Calculated properties

* Hf2TiSe6 in C2/m, monoclinic: DFT-HSE06 calculated lowest direct band-gap energy E_dir 0.743 eV
* LiTiPtTl in F-43m, cubic: DFT-PBEsol calculated lowest direct band-gap energy E_dir 1.336 eV
* YScTe in P4/nmm, tetragonal: DFT-r2SCAN V/N 25.1 Å³/atom
* HgIn4Sb4Se in R3m, rhombohedral, using the HgIn4As4Se cell parameters: DFT-HSE06 calculated lowest direct band-gap energy E_dir 0.388 eV
* AuCu5 in P-62m, hexagonal: PET-OMat-S (machine-learned potential) formation enthalpy -0.01 eV atom⁻¹
* Ti3Cu in Pm-3n, cubic: EAM (force field) G_VRH 26.41 GPa, aggregate Young's modulus Y (VRH) 72.57 GPa, single-crystal elastic constant C11 210.4 GPa, single-crystal elastic constant C12 38.63 GPa, single-crystal elastic constant C44 8.54 GPa, ν_H 0.374
* Ti2TaSn in Ama2, orthorhombic: DFT-HSE06 (remark: doubtful: it includes the strain energy of another functional's geometry) formation enthalpy -0.22 eV atom⁻¹
* Mg3MnSe2Te2 in R3m, rhombohedral: PET-OMat-S+D3(BJ) (machine-learned potential) (remark: not the ground state) K_0 43 GPa